B2La2N3Ni2Y (space group I4/mmm, #139) was studied in r2SCAN meta-GGA, where its lanthanum 5d density of states at the Fermi energy per eV per lanthanum atom equals 0.49, its lanthanum 4f density of states at the Fermi energy per eV per lanthanum atom equals 0.078, its yttrium 4d density of states at the Fermi energy per eV per yttrium atom equals 0.31, its nickel 3d density of states at the Fermi energy per eV per nickel atom equals 0.75, its boron 2p density of states at the Fermi energy per eV per boron atom equals 0.38 and its nitrogen 2p density of states at the Fermi energy per eV per nitrogen atom equals 0.15.
Within r2SCAN meta-GGA, YZr2Zn (space group P4mm) is found to have an yttrium 4d density of states at the Fermi energy per eV per yttrium atom of 0.93, a zirconium 4d density of states at the Fermi energy per eV per zirconium atom of 0.77 and a zinc 3d density of states at the Fermi energy per eV per zinc atom of 0.013.
MnCoNiZn intermetallic (space group F-43m, #216) was studied in r2SCAN meta-GGA, where its manganese 3d density of states at the Fermi energy per eV per manganese atom equals 0.54, its cobalt 3d density of states at the Fermi energy per eV per cobalt atom equals 0.83, its nickel 3d density of states at the Fermi energy per eV per nickel atom equals 0.43 and its zinc 3d density of states at the Fermi energy per eV per zinc atom equals 0.027.
Ba2Pd3Au intermetallic (space group R-3m, #166) was studied in r2SCAN meta-GGA, where its barium 5d density of states at the Fermi energy per eV per barium atom equals 0.60, its palladium 4d density of states at the Fermi energy per eV per palladium atom equals 0.21 and its gold 5d density of states at the Fermi energy per eV per gold atom equals 0.096.
KZnBi (space group P63/mmc) was studied in r2SCAN+rVV10, where its zinc 3d density of states at the Fermi energy per eV per zinc atom equals 0.001, its bismuth 6s density of states at the Fermi energy per eV per bismuth atom equals 0.002 and its bismuth 6p density of states at the Fermi energy per eV per bismuth atom equals 0.033.
BaCu2GaSn intermetallic (space group P4/nmm, #129) was studied in r2SCAN meta-GGA, where its barium 5d density of states at the Fermi energy per eV per barium atom equals 0.63, its copper 3d density of states at the Fermi energy per eV per copper atom equals 0.11, its gallium 4s density of states at the Fermi energy per eV per gallium atom equals 0.044, its gallium 4p density of states at the Fermi energy per eV per gallium atom equals 0.89, its tin 5s density of states at the Fermi energy per eV per tin atom equals 0.074 and its tin 5p density of states at the Fermi energy per eV per tin atom equals 0.36.
CaIr2Al9 intermetallic (space group P6/mmm, #191) was studied in r2SCAN meta-GGA, where its calcium 3d density of states at the Fermi energy per eV per calcium atom equals 0.15, its iridium 5d density of states at the Fermi energy per eV per iridium atom equals 0.099 and its aluminum 3p density of states at the Fermi energy per eV per aluminum atom equals 0.12.
Within r2SCAN meta-GGA, LaPt5Si2 (space group Immm) is found to have a lanthanum 5d density of states at the Fermi energy per eV per lanthanum atom of 0.36, a lanthanum 4f density of states at the Fermi energy per eV per lanthanum atom of 0.062, a platinum 5d density of states at the Fermi energy per eV per platinum atom of 0.33 and a silicon 3p density of states at the Fermi energy per eV per silicon atom of 0.28.
LaAg2Al5 intermetallic (space group Immm, #71) was studied in r2SCAN meta-GGA, where its lanthanum 5d density of states at the Fermi energy per eV per lanthanum atom equals 0.63, its lanthanum 4f density of states at the Fermi energy per eV per lanthanum atom equals 0.13, its silver 4d density of states at the Fermi energy per eV per silver atom equals 0.062 and its aluminum 3p density of states at the Fermi energy per eV per aluminum atom equals 0.22.
BaPdAl intermetallic (space group Pbcm, #57) was studied in r2SCAN meta-GGA, where its barium 5d density of states at the Fermi energy per eV per barium atom equals 0.61, its palladium 4d density of states at the Fermi energy per eV per palladium atom equals 0.12 and its aluminum 3p density of states at the Fermi energy per eV per aluminum atom equals 0.38.
La6N5S (space group C2/m, #12) was studied in r2SCAN meta-GGA, where its lanthanum 5d density of states at the Fermi energy per eV per lanthanum atom equals 0.28, its lanthanum 4f density of states at the Fermi energy per eV per lanthanum atom equals 0.031, its nitrogen 2p density of states at the Fermi energy per eV per nitrogen atom equals 0.038 and its sulfur 3p density of states at the Fermi energy per eV per sulfur atom equals 0.030.
Within r2SCAN meta-GGA, ScNi4Al intermetallic (space group F-43m, #216) is found to have a scandium 3d density of states at the Fermi energy per eV per scandium atom of 0.36, a nickel 3d density of states at the Fermi energy per eV per nickel atom of 0.76 and an aluminum 3p density of states at the Fermi energy per eV per aluminum atom of 0.47.
FeNiPd4 (space group C2/m) was studied in r2SCAN meta-GGA, where its iron 3d density of states at the Fermi energy per eV per iron atom equals 0.73, its nickel 3d density of states at the Fermi energy per eV per nickel atom equals 1.07 and its palladium 4d density of states at the Fermi energy per eV per palladium atom equals 0.54.
Within r2SCAN meta-GGA, barium gold gallium silicide (Ba2Au4Ga3Si) (space group P-4m2, #115) is found to have a barium 5d density of states at the Fermi energy per eV per barium atom of 0.67, a gold 5d density of states at the Fermi energy per eV per gold atom of 0.13, a gallium 4s density of states at the Fermi energy per eV per gallium atom of 0.080, a gallium 4p density of states at the Fermi energy per eV per gallium atom of 0.80 and a silicon 3p density of states at the Fermi energy per eV per silicon atom of 0.48.
MgTi3N4 (space group Cmmm) was studied in r2SCAN meta-GGA, where its titanium 3d density of states at the Fermi energy per eV per titanium atom equals 0.68 and its nitrogen 2p density of states at the Fermi energy per eV per nitrogen atom equals 0.093.
ZrMnGe (space group Pnma) was studied in r2SCAN meta-GGA, where its zirconium 4d density of states at the Fermi energy per eV per zirconium atom equals 0.39, its manganese 3d density of states at the Fermi energy per eV per manganese atom equals 0.28, its germanium 4s density of states at the Fermi energy per eV per germanium atom equals 0.003 and its germanium 4p density of states at the Fermi energy per eV per germanium atom equals 0.050.
strontium scandium hafnium oxide (Sr3ScHf2O9) (space group P-3m1, #164) was studied in r2SCAN meta-GGA, where its strontium 4d density of states at the Fermi energy per eV per strontium atom equals 0.029, its scandium 3d density of states at the Fermi energy per eV per scandium atom equals 0.006, its hafnium 5d density of states at the Fermi energy per eV per hafnium atom equals 0.005 and its oxygen 2p density of states at the Fermi energy per eV per oxygen atom equals 0.52.
Within r2SCAN meta-GGA, magnesium manganese ruthenium phosphide (MgMn3Ru3P4) (space group P-6m2, #187) is found to have a manganese 3d density of states at the Fermi energy per eV per manganese atom of 0.47, a ruthenium 4d density of states at the Fermi energy per eV per ruthenium atom of 0.89 and a phosphorus 3p density of states at the Fermi energy per eV per phosphorus atom of 0.28.
Within r2SCAN meta-GGA, silver tin antimonide (Ag2SnSb) (space group C2/m, #12) is found to have a silver 4d density of states at the Fermi energy per eV per silver atom of 0.049, a tin 5s density of states at the Fermi energy per eV per tin atom of 0.072, a tin 5p density of states at the Fermi energy per eV per tin atom of 0.42, an antimony 5s density of states at the Fermi energy per eV per antimony atom of 0.041 and an antimony 5p density of states at the Fermi energy per eV per antimony atom of 0.42.
Within r2SCAN meta-GGA, PtAuZn2 intermetallic (space group I4/mmm, #139) is found to have a platinum 5d density of states at the Fermi energy per eV per platinum atom of 0.31, a gold 5d density of states at the Fermi energy per eV per gold atom of 0.14 and a zinc 3d density of states at the Fermi energy per eV per zinc atom of 0.005.
Within r2SCAN meta-GGA, Y4MgAgZn2 intermetallic (space group R-3m, #166) is found to have an yttrium 4d density of states at the Fermi energy per eV per yttrium atom of 1.04, a silver 4d density of states at the Fermi energy per eV per silver atom of 0.064 and a zinc 3d density of states at the Fermi energy per eV per zinc atom of 0.014.
Within r2SCAN meta-GGA, VCoGa2 intermetallic (space group P4/mmm, #123) is found to have a vanadium 3d density of states at the Fermi energy per eV per vanadium atom of 0.84, a cobalt 3d density of states at the Fermi energy per eV per cobalt atom of 0.54, a gallium 4s density of states at the Fermi energy per eV per gallium atom of 0.005 and a gallium 4p density of states at the Fermi energy per eV per gallium atom of 0.097.
Nb2GaAl (space group P21/m) was studied in r2SCAN meta-GGA, where its niobium 4d density of states at the Fermi energy per eV per niobium atom equals 0.45, its gallium 4s density of states at the Fermi energy per eV per gallium atom equals 0.004, its gallium 4p density of states at the Fermi energy per eV per gallium atom equals 0.040 and its aluminum 3p density of states at the Fermi energy per eV per aluminum atom equals 0.039.
Within r2SCAN meta-GGA, hafnium zinc arsenide (Hf2ZnAs) (space group P21/m, #11) is found to have a hafnium 5d density of states at the Fermi energy per eV per hafnium atom of 0.75, a zinc 3d density of states at the Fermi energy per eV per zinc atom of 0.024, an arsenic 4s density of states at the Fermi energy per eV per arsenic atom of 0.008 and an arsenic 4p density of states at the Fermi energy per eV per arsenic atom of 0.055.